Crystal; Space group; Functional; Result
silver bismuth selenide (Ag3BiSe3); #161; r2SCAN with spin-orbit coupling; "CB-edge spin splitting Δc from r2SCAN 400 meV; valence-band-edge valley splitting calculated with r²SCAN 0.000 meV"
NaPt2Se3; P63mc; r2SCAN with spin-orbit coupling; "CB-edge spin splitting Δc from r2SCAN 0.000 meV; CBM k-linear spin-splitting strength (r2SCAN+SOC) 0.07 eV Å; Rashba contribution to the spin texture at the conduction band edge (r2SCAN) 61 %; r²SCAN single-axis weight of the spin polarisation at the bottom of the conduction band 99 %; r2SCAN overall share of conduction-band-edge spins along a single axis 50 %; valence-band-edge valley splitting calculated with r²SCAN 0.000 meV"